Relaxed structures from a DFT study of the aqueous cleavage of the Si-N bond of Si(OH)3-NHSiH3 (a cluster model of silicon nitride) by F⁻; 2 further explicit waters

They can include metastable forms and fragments. Learned potentials proposed many of the starting structures.

The reactants' complex (1 F, 11 H, 1 N, 5 O and 2 Si atoms, charge -1, singlet), relaxed in B3LYP-D4 in a continuum of water:
20
pbc="F F F"
O -1.345 -0.43 0.107
Si -0.109 0.567 -0.327
O 0.704 0.014 -1.646
O 0.941 0.738 0.925
N -0.853 2.047 -0.738
Si -2.443 2.616 -0.356
F 2.009 -1.532 1.521
O -0.384 -2.516 1.572
O 2.613 -1.809 -0.973
H -1.091 -1.227 0.642
H 1.436 -0.636 -1.477
H 1.41 -0.1 1.216
H -0.292 2.683 -1.305
H -2.748 2.435 1.086
H -2.501 4.06 -0.692
H -3.51 1.917 -1.122
H 0.573 -2.225 1.581
H -0.393 -3.355 1.087
H 2.465 -1.752 0.015
H 3.519 -1.496 -1.116

The products' complex (1 F, 11 H, 1 N, 5 O and 2 Si atoms, charge -1, singlet), relaxed in B3LYP-D4 in a continuum of water:
20
pbc="F F F"
O -0.563 2.41 0.972
Si -0.267 1.024 1.832
O -1.337 -0.075 1.483
O 1.312 0.6 1.694
N 1.721 -0.882 -0.599
Si 1.263 0.032 -2.008
F -0.344 1.482 3.401
O -0.643 -2.444 0.511
O -2.959 0.227 -0.597
H 0.092 3.121 1.043
H -2.369 0.373 -1.351
H 1.538 0.082 0.866
H 2.669 -1.265 -0.599
H -0.129 0.496 -1.802
H 1.321 -0.729 -3.286
H 2.175 1.196 -2.125
H -0.906 -1.552 0.889
H -2.341 0.139 0.187
H 1.059 -1.62 -0.325
H -1.292 -2.615 -0.187

An intermediate (1 F, 11 H, 1 N, 5 O and 2 Si atoms, charge -1, singlet), relaxed in B3LYP-D4 in a continuum of water:
20
pbc="F F F"
O 1.094 0.624 -1.291
Si 1.119 -0.186 0.262
O 0.814 -1.698 -0.46
O 2.749 0.199 0.493
N -0.183 0.803 0.849
Si -0.962 0.705 2.379
F 1.117 -0.999 1.849
O -1.203 0.992 -2.624
O -1.546 -1.738 -1.955
H 1.769 0.309 -1.907
H 0.786 -2.416 0.189
H 3.099 -0.156 1.323
H -0.545 1.506 0.207
H -2.038 1.737 2.385
H -1.616 -0.603 2.648
H -0.075 0.998 3.538
H -0.345 0.907 -2.122
H -0.718 -1.779 -1.424
H -1.744 1.597 -2.095
H -1.574 -0.8 -2.243

An intermediate (1 F, 11 H, 1 N, 5 O and 2 Si atoms, charge -1, singlet), relaxed in B3LYP-D4 in a continuum of water:
20
pbc="F F F"
O -0.052 -0.95 -2.447
Si 0.829 -0.499 -1.094
O 1.348 -1.637 -0.019
O 1.003 1.126 -0.689
N -0.941 -0.381 -0.17
Si -1.901 1.114 -0.346
F 2.298 -0.517 -1.972
O 1.172 1.294 2.236
O 0.153 -1.15 2.218
H 0.497 -1.093 -3.231
H 0.899 -1.606 0.892
H -1.486 -1.187 -0.494
H -0.733 -0.596 0.848
H -1.428 2.106 0.637
H -3.318 0.777 -0.063
H -1.792 1.62 -1.729
H 1.166 1.398 1.265
H 0.776 0.381 2.362
H -0.293 -1.737 2.843
H 1.804 1.537 -1.047

An intermediate (1 F, 11 H, 1 N, 5 O and 2 Si atoms, charge -1, singlet), relaxed in B3LYP-D4 in a continuum of water:
20
pbc="F F F"
O -0.132 -0.37 1.091
Si 0.825 0.72 0.416
O 1.901 0.301 -0.816
O 0.543 2.37 0.631
N -0.512 0.952 -1.184
Si -0.58 -0.39 -2.358
F 2.084 0.715 1.601
O -2.558 -0.93 0.404
O 0.515 -1.728 3.201
H -0.268 1.829 -1.657
H 2.787 0.098 -0.486
H 1.067 2.739 1.356
H -1.427 1.115 -0.755
H 0.398 -0.094 -3.427
H -0.271 -1.671 -1.698
H -1.941 -0.451 -2.946
H -1.596 -0.724 0.67
H -2.546 -1.854 0.116
H 1.406 -1.459 3.464
H 0.305 -1.168 2.377
